Computed values

Within DFT (PBEsol), the band of the bend of OH bonded to Si (mixed with the Si-O stretch of OH bonded to Si; motion of the slab's own bonds; 3 modes per cell) at the reacting site after the step O-H* + HfI4 → O-HfI3* + HI on hydroxylated (101) face of α-cristobalite SiO$_2$ with 4.9 OH nm⁻² present as single silanols (cell area 1.6 nm²) (remark: not checked against measurements; the product may have lower forms; less sure, as it couples to atoms that were held) is found to have an I$_{IR}$ per cell (E ⊥ surface) of 140 km/mol.